With LAK on r²SCAN geometries, we obtain for an O atom (bonded to 2 In, 1 Ga and 1 Zn at 1.89 to 2.18 Å) in a-InGaZnO (In:Ga:Zn = 2:1:2) (defect-free, quenched sample 1) (remark: such values missed their lab check; a learned potential made the glass) a ¹⁷O C_Q of -1.30 MHz.
With LAK on r²SCAN geometries, we obtain for an O atom (bonded to 2 In and 1 Ga at 1.88 to 2.17 Å) in a-InGaZnO (In:Ga:Zn = 4:2:3) (defect-free, quenched sample 4) (remark: such values missed their lab check; a learned potential made the glass) a ¹⁷O C_Q of 3.69 MHz.
Calculations on an O atom (bonded to 1 In, 1 Ga and 1 Zn; 2.98 Å from the defect) at an O vacancy holding one H (charge -1; as H on metal; the missing O was bonded to 2 In, 1 Ga and 1 Zn; nearest metals Zn at 1.9 Å, Ga at 2.0 Å, In at 2.6 Å, In at 2.8 Å and Ga at 3.2 Å) in amorphous InGaZnO4 of low density (5.53 g/cm³) with LAK on r²SCAN geometries (remark: such values missed their lab check; a learned potential made the glass; metals trap two of the electrons, and in HSE06 such forms are almost never as stable as charge +1) yield a ¹⁷O C_Q of 5.09 MHz.
Calculations on an O atom (bonded to 4 In; 3.56 Å from the defect) at an O vacancy (charge +2; the missing O was bonded to 3 In and 1 Zn; nearest metals In at 2.3 Å, In at 2.4 Å, In at 2.4 Å, Zn at 2.7 Å and Ga at 3.6 Å) in a-InGaZnO (In:Ga:Zn = 4:1:1) with LAK on r²SCAN geometries (remark: such values missed their lab check; a learned potential made the glass; includes a lasting rearrangement of the glass) yield a ¹⁷O C_Q of -0.68 MHz.
With DFT (r2SCAN), we obtain for an O atom (bonded to 3 In and 1 Zn; 3.44 Å from the defect) at interstitial H (charge -1; as a hydroxyl; nearest metals In at 2.5 Å, In at 2.6 Å, In at 2.8 Å, In at 2.8 Å and Zn at 3.4 Å) in a-InGaZnO (In:Ga:Zn = 10:1:1) (remark: such values missed their lab check; a learned potential made the glass; it may ionize in a larger cell; metals trap two of the electrons, and in HSE06 such forms are almost never as stable as charge +1) a ¹⁷O C_Q of -2.91 MHz and a quadrupolar asymmetry parameter η$_Q$ of 0.81.
Calculations on an O atom (bonded to 1 In and 3 Zn; 3.02 Å from the defect) at an O vacancy (charge 0; the missing O was bonded to 3 In and 1 Zn; nearest metals Zn at 1.8 Å, In at 2.0 Å, In at 2.5 Å, In at 2.7 Å and Zn at 2.8 Å) in amorphous ternary oxide containing indium and zinc in a mole ratio of 1 to 1 with LAK on r²SCAN geometries (remark: such values missed their lab check; a learned potential made the glass) yield a ¹⁷O C_Q of 3.83 MHz.
With HSE06 on r²SCAN geometries, we obtain for an O atom (bonded to 3 In and 1 Zn at 1.98 to 2.46 Å) in a-InGaZnO (In:Ga:Zn = 5:1:3) (defect-free, quenched sample 4) (remark: such values missed their lab check; a learned potential made the glass; the sign means little, as η is near 1) a ¹⁷O C_Q of -2.98 MHz.
Calculations on an O atom (bonded to 2 In and 1 Ga; to 3 In and 1 Ga without the defect; 2.89 Å from the defect) at interstitial H (charge +1; as a hydroxyl; nearest metals In at 2.6 Å, In at 2.7 Å, Ga at 2.9 Å, In at 3.0 Å and Ga at 3.1 Å) in a-InGaZnO (In:Ga:Zn = 3:1:2) with DFT (r2SCAN) (remark: such values missed their lab check; a learned potential made the glass) yield a ¹⁷O C_Q of -4.09 MHz and a quadrupolar asymmetry parameter η$_Q$ of 0.75.